Simulation summary

When β-Ti3Au is calculated with HSE06 hybrid DFT (remark: doubtful: it includes the strain energy of another functional's geometry), the formation energy per atom is -0.3 eV atom⁻¹.